Calculated properties

Crystal & Space group & Case & Method & Result \\
\hline
Pd2Cu4Au3 & C2/m & - & r²SCAN & bulk modulus 164 GPa \\
Mn2IBr3 & P-3m1 & - & r2SCAN+U+rVV10 & electron mass (in the ab plane) 1.3 m_e \\
FrHg3Cl7 & C2/m & - & r2SCAN + spin-orbit coupling & valence split off energy 0.094 eV; valence spin splitting 0.00 meV; valence spin splitting coefficient α 0.00 eV Å; conduction spin splitting 0.00 meV; conduction spin splitting coefficient α 0.00 eV Å \\
Sm3IrO7 & Pm & - & r²SCAN & mean Bader basin volume (Sm) 15.2 Å³; mean Bader basin volume (Ir) 11.4 Å³; mean Bader basin volume (O) 13.2 Å³ \\
Hf(HPO3)2 & P-3m1 & - & r2SCAN+rVV10 & volume 12.2 Å³ per atom \\
BaHo2CuO5 & Pnma & - & r²SCAN & elastic constant (C11) 253 GPa; elastic constant (C12) 81.5 GPa; elastic constant (C13) 97.7 GPa; elastic constant (C22) 308 GPa; elastic constant (C23) 71.2 GPa; elastic constant (C33) 199 GPa \\
ZnIn2GaSn2 & Ibam & - & r²SCAN & interband ε2 (3 eV) 11; interband ε2 (5 eV) 2.0 \\
Ti3Te2 & I4/mmm & - & r2SCAN+rVV10 & states at the Fermi level per eV per atom of its element (Ti 3d) 1.02; states at the Fermi level per eV per atom of its element (Te 5s) 0.013; states at the Fermi level per eV per atom of its element (Te 5p) 0.092 \\
ScPt5 & C2/m & - & r²SCAN & calculated band gap with spin-orbit coupling 0.00 eV \\
MgTaRh2 & Fm-3m & - & r²SCAN & energy of formation -0.60 eV per atom \\
Ba3SrIrO6 & R-3c & 193Ir Mössbauer spectrum & r²SCAN & isomer shift against Ir metal (Ir) -1.02 mm/s \\
CuAu3Zn2 & Cmmm & - & r²SCAN & unscreened plasma energy of free electrons 8.79 eV; least unscreened plasma energy over polarisations 8.65 eV; plasmonic quality −ε1/ε2 at 633 nm 4.6; sunlight absorbed by an opaque piece 17 %; daylight through a 10 nm film 50 %; width of hyperbolic range 0.00 eV \\
NaBa2Ag2 & P4/mbm & - & r²SCAN & energy of formation -0.21 eV per atom \\
La2Ga & Immm & - & r²SCAN & mean Bader basin volume (La) 29.1 Å³; mean Bader basin volume (Ga) 31.1 Å³ \\
HfNi4Al3 & P4/mmm & - & r²SCAN & nearest neighbours (Ni–Al) 2.51 Å; nearest neighbours (Hf–Ni) 2.61 Å \\
KCaAs & P4/nmm & - & HSE & calculated band gap 2.14 eV \\
YbPd(CO3)2 & P-1 & - & r²SCAN & sizes of spin moments (with spin-orbit coupling, Yb) 0.44 μB; sizes of spin moments (with spin-orbit coupling, Pd) 0.02 μB; net spin moment (with spin-orbit coupling) 0.48 μB per formula unit \\
C14H14CdN2O5S2 & C2/c & - & r2SCAN+rVV10 shifted to the HSE06 gap & refractive index at 589 nm (at 55° from c) 1.62; refractive index at 589 nm (along b) 1.89; refractive index at 589 nm (at 12° from a) 2.00 \\
MgCu4Zn8 & I4/m & - & r²SCAN & mean Bader charge (Mg) 1.57 e; mean Bader charge (Cu) -0.48 e; mean Bader charge (Zn) 0.04 e \\
Ba2Mg3Zn4 & Cmce & - & r²SCAN & states at the Fermi level 0.54 per eV per atom \\
FeNi5Al2 & Pbam & - & r²SCAN & mean Bader basin volume (Fe) 11.2 Å³; mean Bader basin volume (Ni) 13.6 Å³; mean Bader basin volume (Al) 5.3 Å³ \\
Y4Ru7Ge6 & Im-3m & - & r²SCAN & states at the Fermi level 0.60 per eV per atom \\
RbSrTmBr6 & P-31c & - & r2SCAN+rVV10 shifted to the HSE06 gap & refractive index at long wavelengths 1.71; electronic permittivity 2.92; refractive index at 589 nm 1.74; birefringence at long wavelengths 0.012; birefringence at 589 nm 0.013; Abbe number 33 \\
PdCuAu4 & C2/m & - & r²SCAN & absorption of a small sphere in water (400 to 700 nm) 25 μm²/μm³; absorption of a small sphere in water (700 to 1350 nm) 4.2 μm²/μm³ \\